DFT results

When the reaction Ru(EtCp)(dmpd)* + H* → Ru(dmpd)* + EtCpH* on Ru(0001) precovered with 5.0 H per nm² (1.59 nm² cell, EtCpH: 1-ethylcyclopentadiene, dmpd: 2,4-dimethylpentadienyl) is calculated with harmonic transition-state theory on optB88-vdW//rev-vdW-DF2 (remark: the same calculation in rev-vdW-DF2 missed its lab check on clean surfaces' barriers; the search may have missed a lower arrangement of the layer; the path may rise further; only an estimate, as no saddle converged; may be too fast, as any rise to the separated fragments isn't counted), the log10 of the forward rate constant in s⁻¹ (200 °C, per site at unit coverages) is 2.1, the log10 of the forward rate constant in s⁻¹ (300 °C, per site at unit coverages) is 4.0 and the log10 of the forward rate constant in s⁻¹ (400 °C, per site at unit coverages) is 5.3. When the decomposition of surface-bound AlHBr2 to surface-bound AlHBr and bromine adatom on Mo(110) is calculated with harmonic transition-state theory on rev-vdW-DF2 (remark: this method missed its lab check on barriers; the saddle is mainly another motion than the bond's breaking), the log10 of the forward rate constant in s⁻¹ (200 °C) is 12.0, the log10 of the forward rate constant in s⁻¹ (300 °C) is 12.1, the log10 of the forward rate constant in s⁻¹ (400 °C) is 12.1 and the log10 of the reaction probability per collision from the gas (300 °C) is 0.0. When the decomposition of surface-bound CH3OH to surface-bound CH3O and hydrogen adatom on Rh(211) is calculated with harmonic transition-state theory on rev-vdW-DF2 (remark: this method missed its lab check on barriers), the log10 of the forward rate constant in s⁻¹ (200 °C) is 9.2, the log10 of the forward rate constant in s⁻¹ (300 °C) is 9.9, the log10 of the forward rate constant in s⁻¹ (400 °C) is 10.3, the log10 of the backward rate constant in s⁻¹ (300 °C, per site at unit coverages) is 4.9 and the log10 of the reaction probability per collision from the gas (300 °C) is -0.1.